one N atom replacing one O atom in a-InGaZnO4 cooled at a rate of 3 K ps⁻¹, oxygen site, original nearest neighbors: Zn 1.98 Å, In 2.15 Å, In 2.17 Å, In 2.19 Å
functional: HISS
remark: a learned potential made the glass; not checked against measurements, and a related check on crystals missed; one site in one model
energy of reaction of ½N2 with the oxygen vacancy of charge 0 to give a filled site of charge -1 (Fermi level at the bottom of the conduction band, negative if energetically favourable): -0.37 eV
energy of reaction of ½N2 with the oxygen vacancy of charge +2 to give a filled site of charge -1 (Fermi level at the bottom of the conduction band, negative if energetically favourable): -0.44 eV

substitutional N at the O site in amorphous In2O3, on a fourfold-coordinated O site with In neighbors at 2.12, 2.15, 2.17 and 2.47 Å in the defect-free host
functional: HSE06 (relaxed in HSE06)
remark: a learned potential made the glass; not checked against measurements, and a related check on crystals missed; one site in one model
energy of reaction of ½N2 with the oxygen vacancy of charge 0 to give a filled site of charge -1 (Fermi level at the bottom of the conduction band, negative if energetically favourable): 1.07 eV
energy of reaction of ½N2 with the oxygen vacancy of charge +2 to give a filled site of charge -1 (Fermi level at the bottom of the conduction band, negative if energetically favourable): 1.80 eV

N on O's site in amorphous In-Ga-Zn oxide (In:Ga:Zn = 5:1:6), at an O site originally bonded to In at 1.99 Å, In at 2.19 Å, In at 2.20 Å, In at 2.24 Å
functional: DD-PBE0
remark: a learned potential made the glass; not checked against measurements, and a related check on crystals missed; one site in one model
energy of reaction of ½N2 with the oxygen vacancy of charge 0 to give a filled site of charge -1 (Fermi level at the bottom of the conduction band, negative if energetically favourable): 0.53 eV
energy of reaction of ½N2 with the oxygen vacancy of charge +2 to give a filled site of charge -1 (Fermi level at the bottom of the conduction band, negative if energetically favourable): -0.07 eV

substitutional Cl at the O site in a-InGaZnO with In:Ga:Zn = 1:3:2, on O site, pre-defect bond distances to Ga/In/In = 1.85/2.09/2.09 Å
functional: HISS
remark: a learned potential made the glass; not checked against measurements; one site in one model
energy of reaction of ½Cl2 with the oxygen vacancy of charge 0 to give a filled site of charge +1 (Fermi level at the bottom of the conduction band, negative if energetically favourable): -0.82 eV
energy of reaction of ½Cl2 with the oxygen vacancy of charge +2 to give a filled site of charge +1 (Fermi level at the bottom of the conduction band, negative if energetically favourable): -1.55 eV

substitutional chlorine impurity (Cl_O) in an amorphous oxide of In and Ga in the atomic ratio 1:2, averaged across sites
functional: HSE
remark: a learned potential made the glass; not checked against measurements
energy of reaction of ½Cl2 with the oxygen vacancy of charge 0 to give a filled site of charge +1 (Fermi level at the bottom of the conduction band, negative if energetically favourable): -1.48 eV
energy of reaction of ½Cl2 with the oxygen vacancy of charge +2 to give a filled site of charge +1 (Fermi level at the bottom of the conduction band, negative if energetically favourable): -1.61 eV

substitutional nitrogen impurity (N_O) in an amorphous oxide of Ga and Zn in the atomic ratio 1:2, on a fourfold-coordinated O site with Zn neighbors at 1.90, 1.92, 1.95 and 2.04 Å in the defect-free host
functional: HISS
remark: a learned potential made the glass; not checked against measurements, and a related check on crystals missed; one site in one model
energy of reaction of ½N2 with the oxygen vacancy of charge 0 to give a filled site of charge -1 (Fermi level at the bottom of the conduction band, negative if energetically favourable): -0.15 eV
energy of reaction of ½N2 with the oxygen vacancy of charge +2 to give a filled site of charge -1 (Fermi level at the bottom of the conduction band, negative if energetically favourable): -1.47 eV

N on O's site in amorphous In-Ga oxide (In:Ga = 1:5), at an O site originally bonded to Ga at 1.91 Å, Ga at 2.06 Å, Ga at 2.07 Å, In at 2.33 Å
functional: HSE06 (relaxed in HSE06)
remark: a learned potential made the glass; not checked against measurements, and a related check on crystals missed; one site in one model
energy of reaction of ½N2 with the oxygen vacancy of charge 0 to give a filled site of charge -1 (Fermi level at the bottom of the conduction band, negative if energetically favourable): -0.75 eV
energy of reaction of ½N2 with the oxygen vacancy of charge +2 to give a filled site of charge -1 (Fermi level at the bottom of the conduction band, negative if energetically favourable): -1.12 eV